DFT results

## Al₃AuRh₂Zr₃ (P6̄2m)
PBEsol results
volume: 17.3 Å³/atom

## AgAl₃Ti₂ (Cmmm)
PBEsol results
volume: 15.8 Å³/atom

## Ag₃CsNa₂P₂ (C2/m)
PBEsol results
volume: 23.9 Å³/atom

## Sn3Si3N8 (Cc)
revPBE0 results
volume: 13.4 Å³/atom

## In4GaAs5 (I-4m2)
MACE-MPA-0 (machine-learned potential) results
volume: 28.5 Å³/atom

## ordered Al₀.₅In₀.₅Se (Cm)
rev-vdW-DF2 results
volume: 27.3 Å³/atom

## PPbPt₅ (P4/mmm)
HSEsol results
volume: 15.9 Å³/atom

## ordered Mo₀.₂₅W₀.₇₅Pt₂ (Immm)
r2SCAN results
volume: 15.4 Å³/atom

## CsInP₂Zn (C2/m)
PET-OMat-S (machine-learned potential) results
volume: 29.2 Å³/atom

## Au2CuAg3In8 (P1)
PBEsol results
volume: 21.3 Å³/atom

## NbSe₆Sn₂ (C2/m)
HSE06+D3(BJ) results
volume: 23.6 Å³/atom

## PdRh₂ (I4/mmm)
r2SCAN results
volume: 14.1 Å³/atom